Computed values

- Si₂Ge₂N₄SO (space group Cm, No. 8), 2 + 2 superlattice: G0W0+BSE 589 nm refractive index with excitonic contributions included 2.044
- ordered Sn₀.₅Ge₀.₅O₂ (space group Cmmm, No. 65): HSE06+BSE 589 nm refractive index with excitonic contributions included 2.064
- Ge4N4SO (space group Cm): G0W0+BSE 589 nm refractive index with excitonic contributions included 2.124
- Mg2SiGeO6 (space group Amm2), 2 + 2 superlattice: HSE06+BSE 589 nm refractive index with excitonic contributions included 1.906